DFT results

[r2SCAN meta-GGA] La2 O7 Tc2 [Fd-3m, #227]: resultant moment per magnetic site with spin orientations relaxed = 0.00 μ_B